First-principles data

Q: What does PBE0-D3(BJ)/SMD//B3LYP-D4 give for acid hydrolysis of the Si–N bond in the silicon nitride cluster model Si(NHSiH₃)₂(NH₂)-NHSiH₃ by H₃O⁺ in aqueous solution (3 additional explicit water molecules, 1 M etchant, associative mechanism) (remark: this method missed its lab check; in ωB97M-V/SMD it lies below a neighboring minimum, so is no barrier from that side)?
A: The Gibbs energy of the third transition state relative to the separated reactants (2 H transfers, 25 °C) is 9.5 kJ/mol.

Task: estimate the DFT-r2SCAN result for substitutional antimony on the aluminum site in copper dialuminide [I4/mcm] (chemical potentials bounded by the elemental phases or spontaneous vacancy formation, competing compounds not considered) (remark: not checked against measurements).
Answer: solution energy (Cu-rich, Sb from bulk Sb) 0.72 eV and solution energy (Al-rich, Sb from bulk Sb) 0.96 eV

Task: estimate the DFT-HSE06 result for Mo on Si's site in Si2CN4 [Aea2] (remark: less sure for a partly filled d or f shell; the host's gap may be too narrow).
Answer: transition level above valence band (+2/+1) 0.80 eV, transition level below conduction band (+2/+1) 4.98 eV, transition level above valence band (+1/0) 2.01 eV, transition level below conduction band (+1/0) 3.77 eV, transition level above valence band (0/-1) 3.73 eV and transition level below conduction band (0/-1) 2.05 eV

Q: What does DFT-r2SCAN give for the Ir-O pair (Ir on Cu's site and interstitial O) in Cu [Fm-3m] (108-site supercell, 4.07 Å apart, sharing 1 host neighbour, O beside 6 Cu)?
A: The shortest O-Cu distance is 1.95 Å.

Q: What does LAK on r2SCAN geometries give for an O atom (bonded to 2 In and 2 Zn; 2.51 Å from the defect) at an O vacancy with one H 2.4 Å away (charge -1; as H on metal; the missing O was bonded to 2 In, 1 Ga and 1 Zn; the metals nearest to the vacant site are In at 1.5 Å, In at 1.8 Å, Zn at 2.6 Å, Ga at 2.9 Å and Zn at 3.7 Å) in amorphous InGaZnO_x (In/Ga/Zn molar ratio 5/1/3) (remark: such values missed their lab check; a learned potential made the glass; it may ionize in a larger cell; metals trap two of the electrons, and in HSE06 such forms are almost never as stable as charge +1)?
A: The quadrupole coupling C_Q of ¹⁷O is 1.93 MHz.

Q: What does PBEsol on HSE06 geometries give for substitutional tungsten on the indium site complexed with substitutional magnesium on the zinc site in IGZO [P2/m] (Ga and Zn ordered in rows, charge +2, spin 1/2, on the In site with 6 O at a mean 2.19 Å, about C1 symmetry, nucleus: O with 1 W at 2.01 Å, 1 Zn at 2.06 Å and 2 In at 2.22 to 2.24 Å, 2.01 Å from the atom with the most spin, the lower in isotropic coupling's size of 2 such) (remark: sensitive to the k-mesh)?
A: The isotropic ¹⁷O hyperfine coupling a is -9.50 MHz, the axial ¹⁷O hyperfine coupling b (A∥ = a + 2b) is -3.93 MHz, the quadrupole coupling eQVzz/h of ¹⁷O is -0.60 MHz and the net spin on the atom (in its Voronoi cell) is 0.040 electrons.

Q: What does PBEsol on r2SCAN+rVV10 geometries give for a free-standing α-Al₂O₃(11-20) slab (corundum, R-3c) with 6 cation layers ((a, b, c) = (4.8, 4.8, 13.0) Å for indexing, 2:1 Cl-for-O exchange on both faces, 1 O replaced per face per 36 Å² cell) (remark: not checked against measurements)?
A: The surface energy (mean of both faces, relative to the crystal and free HCl and H2O at 0 K) is 1.52 J/m², the energy relative to the bulk α (corundum, R-3c) phase and free HCl and H2O at 0 K is 280.7 meV per cation, the energy change from the bare film (per O replaced by 2 Cl, taking up HCl and giving off H2O, negative if favorable) is -1.414 eV and the magnitude of the difference between its faces' vacuum levels is 0.00 eV.

Q: What does DFT-PBEsol give for monoclinic ZrO₂ (P21/c) containing Al dopants clustered on neighbouring sites at 12.5% of the cation sites, with vacancies on 3.12% of the O sites compensating their charge (Zr₂₈Al₄O₆₂ supercell, cell shape and volume relaxed to zero stress) (remark: not checked against measurements)?
A: The mean optical permittivity is 5.04.